First-principles data

Compound & Theory & Remark & Result \\
\hline
F-43m SiGe(110) on P63/mmc MoS2(0001) & r2SCAN+rVV10 & - & work of separation 0.270 J/m^2; shortest nearest-neighbour distance across the interface 3.08 Å; potential step due to the interface dipole -0.157 eV \\
fcc Cu (111)/triclinic Ca$_{2}$V$_{2}$O$_{7}$ (001) stack & r2SCAN+rVV10 & this method failed a lab check: work of separation & work of separation 0.900 J/m^2 \\
cubic PbTe (110)/tetragonal ZrO$_{2}$ (100) heterointerface, lattice match 2 & r2SCAN+rVV10 with HSE06 band edges & - & valence band offset (PbTe relative to ZrO$_{2}$) 3.32 eV; conduction band offset (PbTe relative to ZrO$_{2}$) -1.99 eV \\
AlGaAs (87.5% Al)/In$_{0.3125}$Ga$_{0.6875}$As$_{0.6875}$P$_{0.3125}$ heterojunction on a (001) GaAs substrate & HSE06 with spin–orbit coupling & - & conduction band offset (In$_{0.3125}$Ga$_{0.6875}$As$_{0.6875}$P$_{0.3125}$ relative to Al$_{0.875}$Ga$_{0.125}$As) -0.264 eV; valence band offset (Al$_{0.875}$Ga$_{0.125}$As relative to In$_{0.3125}$Ga$_{0.6875}$As$_{0.6875}$P$_{0.3125}$) -0.457 eV; calculated bandgap of Al$_{0.875}$Ga$_{0.125}$As 1.96 eV; calculated bandgap of In$_{0.3125}$Ga$_{0.6875}$As$_{0.6875}$P$_{0.3125}$ 1.24 eV \\
In$_{0.375}$Al$_{0.625}$As$_{0.9375}$P$_{0.0625}$/In$_{0.6875}$Al$_{0.3125}$As$_{0.3125}$P$_{0.6875}$ heterojunction on a (110) InP substrate & HSE06 with spin–orbit coupling & - & conduction band offset (In$_{0.6875}$Al$_{0.3125}$As$_{0.3125}$P$_{0.6875}$ relative to In$_{0.375}$Al$_{0.625}$As$_{0.9375}$P$_{0.0625}$) -0.158 eV; valence band offset (In$_{0.375}$Al$_{0.625}$As$_{0.9375}$P$_{0.0625}$ relative to In$_{0.6875}$Al$_{0.3125}$As$_{0.3125}$P$_{0.6875}$) 0.111 eV; calculated bandgap of In$_{0.375}$Al$_{0.625}$As$_{0.9375}$P$_{0.0625}$ 1.58 eV; calculated bandgap of In$_{0.6875}$Al$_{0.3125}$As$_{0.3125}$P$_{0.6875}$ 1.53 eV \\
R3m BaTiO3(11-20) on I-42d CuGaSe2(110) & r2SCAN+rVV10 & - & work of separation 1.07 J/m^2; shortest nearest-neighbour distance across the interface 1.89 Å; potential step due to the interface dipole -1.48 eV \\
β′-NbRu (111)/zircon-type TaBO$_{4}$ (110) stack & r2SCAN+rVV10 & this method failed a lab check: work of separation & work of separation 2.30 J/m^2 \\
tetragonal Ca$_{4}$Sb$_{2}$O (001)/cubic SrTe (100) heterointerface, lattice match 2 & r2SCAN+rVV10 with HSE06 band edges & - & valence band offset (Ca$_{4}$Sb$_{2}$O relative to SrTe) 0.766 eV; conduction band offset (Ca$_{4}$Sb$_{2}$O relative to SrTe) -0.0669 eV \\
F-43m AlSb(110) on Fm-3m LiBr(110), fit 2 & r2SCAN+rVV10 with HSE06 band edges & - & valence band offset (AlSb relative to LiBr) 3.23 eV; conduction band offset (AlSb relative to LiBr) -1.35 eV \\
monolayer PdSe2 on NiSi2(111) & r2SCAN+rVV10 with HSE06 band edges & the sheet didn't stay whole; this method failed a lab check: a barrier's change between two contacts, against spectra & electron Schottky barrier 0.962 eV; hole Schottky barrier 1.28 eV \\
tetragonal CsAgO (101)/orthorhombic Ta$_{3}$N$_{5}$ (001) stack & r2SCAN+rVV10 & - & work of separation 1.04 J/m^2; shortest nearest-neighbour distance across the interface 1.97 Å; potential step due to the interface dipole -2.36 eV \\
monoclinic bismuth scandate & DD-RSH-CAM with spin-orbit coupling & - & calculated E$_{g}$ 4.25 eV \\
P63/mmc MoS2(0001) on P63mc CdS(0001)B, fit 2 & r2SCAN+rVV10 & - & work of separation 0.398 J/m^2; shortest nearest-neighbour distance across the interface 2.57 Å; potential step due to the interface dipole -0.349 eV \\
marcasite-type CuSe$_{2}$ (010)/bcc K (100) stack & r2SCAN+rVV10 & - & work of separation 1.43 J/m^2; shortest nearest-neighbour distance across the interface 2.96 Å; contact potential difference Φ(CuSe$_{2}$) − Φ(K) 3.03 eV \\
R-3m PdCoO2(0001) on Fm-3m Al(111), fit 2 & r2SCAN+rVV10 & - & work of separation 5.28 J/m^2; shortest nearest-neighbour distance across the interface 2.29 Å; contact potential difference Φ(PdCoO$_{2}$) − Φ(Al) 0.410 eV \\
perovskite KMgH$_{3}$ (110)/orthorhombic Sr$_{2}$Ta$_{2}$O$_{7}$ (010) heterointerface & r2SCAN+rVV10 with HSE06 band edges & - & valence band offset (KMgH$_{3}$ relative to Sr$_{2}$Ta$_{2}$O$_{7}$) 2.14 eV; conduction band offset (KMgH$_{3}$ relative to Sr$_{2}$Ta$_{2}$O$_{7}$) 1.40 eV \\
F-43m DyNiSb(100) on P4/nmm NdOBr(001) & r2SCAN+rVV10 & - & work of separation 0.441 J/m^2; shortest nearest-neighbour distance across the interface 2.45 Å; potential step due to the interface dipole 0.369 eV \\
rhombohedral LiPb (11-20) contact to rhombohedral MoS$_{2}$ (0001) & r2SCAN+rVV10 with HSE06 band edges & this method failed a lab check: a barrier's change between two metals on one substrate & electron Schottky barrier 0.352 eV; hole Schottky barrier 1.06 eV \\
rhombohedral PrAlO$_{3}$ (0001)/rhombohedral Al$_{2}$O$_{3}$ (01-12) heterointerface & r2SCAN+rVV10 with HSE06 band edges & 4f levels left out & valence band offset (PrAlO$_{3}$ relative to Al$_{2}$O$_{3}$) -0.969 eV; conduction band offset (PrAlO$_{3}$ relative to Al$_{2}$O$_{3}$) -3.72 eV \\
stannite CuZn$_{2}$GaS$_{4}$ & r2SCAN & - & bulk elastic modulus 82 GPa \\
orthorhombic SrGd$_{2}$O$_{4}$ (100)/cubic Si (111) heterointerface, lattice match 2 & r2SCAN+rVV10 with HSE06 band edges & 4f levels left out & valence band offset (SrGd$_{2}$O$_{4}$ relative to Si) -2.16 eV; conduction band offset (SrGd$_{2}$O$_{4}$ relative to Si) 1.81 eV \\
I4/mmm Ba2ZrO4(001) on C2/m SrBi2O4(100) & r2SCAN+rVV10 & - & work of separation 0.362 J/m^2; shortest nearest-neighbour distance across the interface 3.02 Å; potential step due to the interface dipole -0.403 eV \\
hexagonal WSe$_{2}$ (0001)/tetragonal SnF$_{4}$ (001) heterointerface, lattice match 2 & r2SCAN+rVV10 with HSE06 band edges & - & valence band offset (WSe$_{2}$ relative to SnF$_{4}$) 5.62 eV; conduction band offset (WSe$_{2}$ relative to SnF$_{4}$) 1.49 eV \\
fcc Pd (110)/orthorhombic InGaN$_{2}$ (100) [wurtzite (11-20)] stack & r2SCAN+rVV10 & this method failed a lab check: work of separation & work of separation 2.47 J/m^2 \\